Task: estimate the HSE06 hybrid DFT result for a free-standing 2D crystal of monoclinic TlCdFBr2 (P2_1/m) (number of layers: 1).
Answer: ionisation energy 7.3 eV

Q: What does DFT-LDA give for the (11-20) surface plane of hexagonal CaPtAs (P-6m2) (8.4 Å thick) (remark: doubtful: it includes the strain energy of another functional's geometry)?
A: The specific surface energy is 1.2 J/m^2.

Q: What does HSE06 hybrid DFT give for a (001) film of Au2Ga5 (about 10 Å thick (on the ordered crystal's own axes), with Hg for the outermost Au)?
A: The WF is 4.2 eV.

Q: What does r2SCAN meta-GGA give for a neutral La vacancy (next to 4 La and 12 Ni) in La3Ni8Au (Cm) (36-atom cell)?
A: The density of electronic states g(E) within roughly 0.4 eV on either side of the Fermi level is 0.787 states/eV per atom.

Q: What does GGA-PBEsol give for Ba(K) in monoclinic Rb4K2Fe2O5 (Cm) (1 out of 4)?
A: The calculated largest energy gap near the Fermi level is 1.273 eV and the calculated highest occupied to lowest unoccupied eigenvalue gap is 0.000 eV.

Task: estimate the HSE06 hybrid DFT result for a neutral Al interstitial in Zr3AlO (Cmcm) (30-atom cell).
Answer: density of electronic states g(E) within roughly 0.4 eV on either side of the Fermi level 0.455 states/eV per atom

Q: What does HISS give for a (100) surface slab of Pt2ZnGa2 (~14 Å thick, indexed on the ordered crystal's axes, outermost Ga replaced by Sn)?
A: The WF is 5.0 eV.

Q: What does GGA-PBEsol give for Hf(U) in hexagonal UReB3 (P6_3/mmc) (1 out of 6)?
A: The density of electronic states g(E) within roughly 0.4 eV on either side of the Fermi level is 0.556 states/eV per atom.

Q: What does GGA-PBEsol give for monoclinic zirconium disilicide (ZrSi2) (P2_1/m)?
A: The θD from elastic constants is 587.0 K.
Experiment gives ZrSi2 (Cmcm) a Debye temperature of 678 K.

Q: What does optB86b-vdW give for In(Sn)^{0} in tetragonal Mg9InSn2 (P4/mmm) (24-atom host supercell, chemical potentials taken from the elemental phases) (remark: doubtful: it includes the strain energy of another functional's geometry)?
A: The formation energy is 0.3 eV.

Q: What does GGA-PBEsol give for the (100) surface plane of tetragonal AgCuHgSiS4 (I-4) (5.5 Å thick)?
A: The ionisation energy is 5.8 eV.

Q: What does GGA-PBEsol give for Pb(Si) (site 5 of 5) in triclinic ordered Sn1.5Si2.5GeC3 (P1) (1 out of 10) (remark: doubtful: the cells may differ in a second way, such as a distortion that only some of them made, so their differences needn't come from the stated change)?
A: The substitutional energy is 1.4 eV.

Task: estimate the HISS result for a neutral Cu vacancy in BaCuO2 (P3121) (36-atom cell).
Answer: density of electronic states g(E) within roughly 0.4 eV on either side of the Fermi level 0.234 states/eV per atom

Task: estimate the HSE06+D3 result for monoclinic MgCd2Cl6 (C2/m).
Answer: mean layer spacing 5.971 Å

Q: What does GGA-PBEsol give for Zn(Ge) in tetragonal YFeGe (I4/mmm) (1 out of 10)?
A: The a is 4.017 Å, the unit-cell parameter c is 13.28 Å, the average bond length at the dopant site (4 nearest neighbors) is 2.485 Å and the ΔV/V (per-atom volumes) is 0.219 %.

Q: What does GGA-PBEsol give for tetragonal WNi3Ga2 (P4/mmm)?
A: The volume is 12 Å³/atom.